DFT results

With PET-MAD-S 1.6 (machine-learned potential), we obtain for CMo2Si (space group R-3m, rhombohedral) a heat of formation of -0.1 eV/atom.
With PBEsol, we obtain for Ba2NbO6Sb (space group Amm2, orthorhombic) a heat of formation of -2.5 eV/atom.
With revPBE, we obtain for Cd2O6SSe (space group Pm, monoclinic) (remark: doubtful: it includes the strain energy of another functional's geometry) a heat of formation of -0.8 eV/atom.
With PBE+D3(BJ)+SOC, we obtain for CsNaSe (space group F-43m, cubic) a heat of formation of -1.0 eV/atom.
Calculations on Mn3SnC (space group R-3m) with r2SCAN (remark: doubtful: it includes the strain energy of another functional's geometry) yield a heat of formation of -0.1 eV/atom.
Calculations on RbScOSe (space group Pmm2) with r2SCAN yield a heat of formation of -2.1 eV/atom.
With PET-MAD-S 1.6+D3(BJ) (machine-learned potential), we obtain for AlAs7In6 (space group R3m, rhombohedral) a heat of formation of -0.4 eV/atom.
With LAK, we obtain for Li2NbO6Ta (space group Fm-3m, cubic) a heat of formation of -2.8 eV/atom.
Calculations on Al2Ba (space group P4/nmm, tetragonal) with PBE (remark: doubtful: it includes the strain energy of another functional's geometry) yield a heat of formation of -0.3 eV/atom.
With LDA, we obtain for BaS2Sn (space group R-3m, rhombohedral) a heat of formation of -1.3 eV/atom.
Calculations on Al3BN6Y2 (space group Cm, monoclinic) with PET-MAD-S 1.6 (machine-learned potential) yield a heat of formation of -1.3 eV/atom.
With LDA, we obtain for F4NaSc (space group R-3m, rhombohedral) a heat of formation of -3.8 eV/atom.
With PBE, we obtain for TaSbS5 (space group Cmcm) a heat of formation of -0.1 eV/atom.
With optB88-vdW, we obtain for TaTe4W (space group P-6m2, hexagonal) a heat of formation of -0.2 eV/atom.
Calculations on Cd3MgO8Zn4 (space group Cm, monoclinic) with MACE-MPA-0 (machine-learned potential) yield a heat of formation of -1.5 eV/atom.
With RPBE, we obtain for CdSe2Sn (space group P4/nmm, tetragonal) (remark: doubtful: it includes the strain energy of another functional's geometry) a heat of formation of -0.3 eV/atom.